Computed values

formula; symmetry; case; functional; remark; step dipole moment per repeat unit (positive when it reduces the work function) [D]
RuAl; Pm-3m; step along [010] on the Al-ended (100) surface, unreconstructed, one layer high, from the vicinal (501) surface with terraces 14.9 Å wide, lowest-energy edge termination in PBEsol at midway chemical potentials, whose least coordinated atom is Al with 6 neighbours, with 0.5 more Al atoms per period than the crystal and its terraces would have; GGA-PBEsol; such dipoles came out smaller than the few measured ones; -0.464
NiSi2 (nickel disilicide); -; B step (close-packed, with a triangular microfacet) on the (111) surface, fluorite structure, unreconstructed, terrace ending in a whole Si-Ni-Si layer, one layer high, from the vicinal (331) surface with terraces 7.7 Å wide, lowest-energy edge termination in PBEsol at midway chemical potentials, whose least coordinated atom is Ni with 6 neighbours, stoichiometric; GGA-PBEsol; such dipoles came out smaller than the few measured ones; -0.138
cubic Mo (molybdenum); Im-3m; step along [01-1] (that of faces tilted towards (111)) on the (211) surface, unreconstructed, one layer high, from the vicinal (855) surface with terraces 11.7 Å wide; LDA on rescaled PBEsol geometries; "rough, as it depends on the slab's thickness; such dipoles came out smaller than the few measured ones"; 0.103
Rh; Fm-3m; step along [011] on the (100) surface, unreconstructed, one layer high, from the vicinal (7 -1 1) surface with terraces 9.3 Å wide; RPBE on rescaled PBEsol geometries; such dipoles came out smaller than the few measured ones; 0.093
WSi2 (tungsten silicide); -; step along [001] on the (110) surface, C11b structure, unreconstructed, one layer high, from the vicinal (310) surface with terraces 4.5 Å wide; r2SCAN+rVV10 on rescaled PBEsol geometries; such dipoles came out smaller than the few measured ones; -0.492